Computed values

| crystal | symmetry | system | theory | remark | smallest-magnitude principal value of the ¹⁷O hyperfine tensor [MHz] | intermediate-magnitude principal value of the ¹⁷O hyperfine tensor [MHz] | ¹⁷O principal hyperfine coupling constant (largest in magnitude) [MHz] | core spin-polarisation contribution to A_iso(¹⁷O) [MHz] |
|---|---|---|---|---|---|---|---|---|
| α-quartz silicon(IV) oxide | P3₂21 | selenium dopant on an oxygen site, charge -1, spin 1/2, about C1 symmetry, nucleus: O with 2 Si at 1.61 to 1.62 Å, 4.97 Å from the atom with the most spin | HSE06 hybrid DFT | this charge is never the stable one | -11.5 | -11.6 | -15.2 | 0.66 |
| monoclinic hafnium dioxide | - | ruthenium dopant on a hafnium site, charge +2, spin 1, about C1 symmetry, nucleus: O with 1 Ru at 1.91 Å and 2 Hf at 2.19 Å, 1.91 Å from the atom with the most spin | HSE06 hybrid DFT | - | -0.62 | 11.6 | -37.1 | 14.5 |
| α-Al2O3 | R-3c | C on Al's site, charge +2, spin 1/2, about C1 symmetry, nucleus: O with 4 Al at 1.88 to 2.04 Å, 2.44 Å from the atom with the most spin | HSE06 hybrid DFT | - | 3.59 | 3.72 | -77.6 | 22.5 |
| zinc monoxide | - | vacancy–indium defect pair (V_Zn–In_Zn), charge 0, spin 1/2, about C1 symmetry, nucleus: O with 4 Zn at 1.96 to 1.98 Å, 3.0 Å from the atom with the most spin | HSE06 hybrid DFT | - | 1.45 | 1.51 | -16.0 | 4.85 |
| m-zirconium oxide | - | iron dopant on a zirconium site, charge 0, spin 2, about C1 symmetry, nucleus: O with 1 Fe at 1.88 Å and 2 Zr at 2.10 Å, 1.88 Å from the atom with the most spin | HSE06 hybrid DFT | the ground state is unsure | 4.27 | -6.46 | -10.9 | -1.65 |
| monoclinic indium gallium zinc oxide | P2/m | antisite zinc on the gallium sublattice, Ga and Zn ordered in rows, charge 0, spin 1/2, about Cs symmetry, nucleus: O with 1 Ga at 1.94 Å and 3 In at 2.21 to 2.25 Å, 2.73 Å from the atom with the most spin | HSE06 hybrid DFT | - | 3.76 | 3.84 | -12.0 | 4.25 |
| antiferrodistortive strontium titanium oxide | - | copper dopant on a titanium site, charge -2, spin 1/2, about C1 symmetry, nucleus: O with 1 Ti at 1.81 Å, 1 Cu at 2.10 Å and 4 Sr at 2.59 to 2.87 Å, 2.1 Å from the atom with the most spin, mean of 2 alike | HSE06 hybrid DFT | some of the distortion may be the host's own | -4.69 | -4.71 | -12.3 | 1.49 |
| β-Ga2O3 | C2/m | vacancy of Ga, charge 0, spin 1/2, on the Ga site with 4 O at a mean 1.84 Å, about C1 symmetry, nucleus: O with 1 O at 1.31 Å and 1 Ga at 2.20 Å, with the most spin | HSE06 hybrid DFT | this charge is never the stable one | 48.0 | 51.8 | -256 | 85.0 |